First-principles data

* BaScP2O8 [P-3m1], Sb on the P site, substituted fraction x = 1/6: PET-OMat-S (machine-learned potential) substitution energy 5.4 eV
* BeTe [F-43m], Sn substituting for Te, 1 in 27: PET-OMat-S (machine-learned potential) substitution energy 3.3 eV
* Pt2In3 [P-3m1], Na substituting for In (6-fold site), 1 in 18: r²SCAN (remark: doubtful) substitution energy 0.2 eV
* Sr2Zn4In3Ge [C222], Tl substituting for In (4-fold site), 1 in 9: GGA-PBEsol substitution energy 0.3 eV
* YCu4Ga6 [P-6m2], Cd on the Ga site (12-fold site), substituted fraction x = 1/18: r²SCAN substitution energy 0.3 eV
* Nb4SiC2P [P-6m2], Ge on the Si site, substituted fraction x = 1/4: PET-OMAD-S (machine-learned potential) substitution energy 0.0 eV
* Ba4P2S [I41/amd], N on the P site, substituted fraction x = 1/8: r2SCAN+SOC (remark: doubtful: it includes the strain energy of another functional's geometry) substitution energy 2.0 eV
* Ti2CrIr [P4/mmm], Pt on the Ir site, substituted fraction x = 1/8: vdW-DF2 (remark: doubtful: it includes the strain energy of another functional's geometry) substitution energy -0.2 eV
* ScAgP2O7 [C2], Si on the P site, substituted fraction x = 1/6: GGA-PBEsol substitution energy -0.1 eV
* Y3Zn9Al2 [C2/m], Pb substituting for Al, 1 in 4: LDA (remark: doubtful: it includes the strain energy of another functional's geometry) substitution energy 0.9 eV
* Ag2S3 [Fdd2], Cu substituting for Ag, 1 in 12: GGA-PBEsol substitution energy -0.3 eV
* CuH3NCl [I213], Br on the Cl site, substituted fraction x = 1/8: r²SCAN substitution energy 0.4 eV
* SrGa4O7 [C2/c], Sn on the Ga site (site 1 of 2), substituted fraction x = 1/8: SevenNet-0 (machine-learned potential) substitution energy 1.9 eV
* ZrAgZn2 [P4/mmm], W on the Zr site, substituted fraction x = 1/8: r2SCAN+SOC (remark: doubtful: it includes the strain energy of another functional's geometry) substitution energy 1.5 eV
* TaVO5 [Pnma], Re on the Ta site, substituted fraction x = 1/4: r²SCAN (remark: doubtful) substitution energy 5.5 eV
* Cu3AsS4 [P-43m], Li on the Cu site, substituted fraction x = 1/12: r²SCAN substitution energy -1.6 eV
* Ta4V3Rh [P4/mmm], Ti on the vanadium site (site 3 of 3), substituted fraction x = 1/12: r²SCAN substitution energy 0.4 eV
* In2SbSe [P4/mmm], Bi on the In site (next to 2 Sb and 4 Se), substituted fraction x = 1/16: GGA-PBEsol (remark: doubtful) substitution energy 0.3 eV
* TiNbCo4Al2 [P-4m2], Ag substituting for Ti, 1 in 4: OFR2 (remark: doubtful: it includes the strain energy of another functional's geometry) substitution energy 1.4 eV
* cubic BP, Fe on the B site, substituted fraction x = 1/27: GGA-PBEsol substitution energy 2.6 eV
* YSc3In2N6 [P3m1], S on the N site (site 1 of 6), substituted fraction x = 1/24: r2SCAN+rVV10 (remark: doubtful: it includes the strain energy of another functional's geometry) substitution energy 0.8 eV
* Sc2Hf2Ir3 [R-3m], Ag on the Ir site (11-fold site), substituted fraction x = 1/21: r2SCAN+D3(BJ)-ATM+SOC (remark: doubtful: it includes the strain energy of another functional's geometry) substitution energy 2.7 eV
* WRuNi2 [I-4m2], Fe on the Ru site, substituted fraction x = 1/8: r²SCAN substitution energy 0.4 eV
* TiMoGe4 [C2/m], Sc on the Ti site, substituted fraction x = 1/6: r²SCAN substitution energy 0.2 eV
* Nb3NiSe6 [P6322], Co substituting for Ni, 1 in 4: PET-OMat-S (machine-learned potential) (remark: not the ground state) substitution energy 0.0 eV
* Ni3In2Se2 [R-3m], Al substituting for Ni, 1 in 12: MACE-MPA-0 (machine-learned potential) substitution energy 0.2 eV
* fluorite-type PtSn2 [Fm-3m], In substituting for Pt, 1 in 8: PET-MAD-S 1.6 (machine-learned potential) substitution energy 2.3 eV
* MgCdZn2O4 [I-4], N on the O site, substituted fraction x = 1/16: r²SCAN substitution energy 4.9 eV
* Ti3Pd5 [P4/mmm], Y on the Pd site (next to 5 Pd and 5 Ti), substituted fraction x = 1/20: r²SCAN substitution energy 1.5 eV
* BaLa5Sb6 [C2/m], Hf substituting for La (site 3 of 3), 1 in 15: r2SCAN+SOC (remark: doubtful: it includes the strain energy of another functional's geometry) substitution energy 1.8 eV
* TaWMo3 [I4mm], Nb on the W site, substituted fraction x = 1/5: r2SCAN+SOC substitution energy -0.3 eV
* Sc3RuAl2 [P4/mmm], Ni on the Ru site, substituted fraction x = 1/4: SOGGA (remark: doubtful) substitution energy 0.4 eV